First-principles data

crystal, symmetry, functional, mixing enthalpy with respect to I41/a BaWO₄ and I41/a SrWO₄ [meV per atom]
W₂SrBaO₈, I-4, LDA, 10.86